Computed values

Calculations on CuK₂ (P6/mmm) with BLYP (remark: doubtful: it includes the strain energy of another functional's geometry) yield a formation energy of 0.28 eV per atom.
With SevenNet-l3i5 (machine-learned potential), we obtain for Pd₂GeSi (Pmma) a formation energy of -0.40 eV per atom.
With DFT-PBEsol, we obtain for HgCu₂Sr₂O₂Se₂ (I4/mmm) a formation energy of -1.14 eV per atom.
Calculations on GaAg₂CoSc₄ (R3̄m) with r²SCAN+rVV10 yield a formation energy of -0.36 eV per atom.